Calculated properties

| Compound | Symmetry | Functional | Volume dependence of the magnetic moment, ∂ln m/∂ln V | Modulus of hydrostatic compression [GPa] |
|---|---|---|---|---|
| Fe13Ir3 | P4/mmm | DFT-r2SCAN | 0.52 | 204 |
| Lu-Fe-Ga compound LuFe6Ga6 | No. 71 | DFT-r2SCAN | 1.13 | 127 |
| Co-Ir compound CoIr5 | No. 38 | DFT-r2SCAN | 1.24 | 340 |
| Hf3Ti2Al3 | P63/mcm | DFT-r2SCAN | 0.73 | 119 |